DFT results

With LDA, we obtain for YSi2 (P6/mmm) (+1.6% uniaxial strain along [0001]) (remark: doubtful) an elastic strain energy of 1.989 meV atom⁻¹.